Computed values

At the r2SCAN meta-GGA level, an O atom (bonded to 1 In, 1 Ga and 2 Zn; 2.96 Å from the defect) at an O vacancy holding two H (charge 0; as two H on metals; the missing O was bonded to 2 In, 1 Ga and 1 Zn; nearest metals Ga at 1.7 Å, Zn at 2.0 Å, In at 2.2 Å, In at 2.6 Å and Zn at 3.3 Å) in InGaZnO4 (amorphous, quench rate = 3 K/ps) (remark: not checked against measurements; a learned potential made the glass; with the core hole its sign may differ) shows an initial-state O 1s binding-energy shift (relative to its element's mean in the defect-free film) of 0.21 eV and an initial-state O 1s binding-energy shift (relative to the same atom without the defect) of 0.23 eV.